Calculated properties

| Crystal | Symmetry | Method | Volume [A^3/atom] |
|---|---|---|---|
| MgAsSe3 | R-3 | r2SCAN+D3(BJ) | 25 |
| Ni2InSn | P4/mmm, no. 123 | PET-OMat-S (machine-learned potential) | 16 |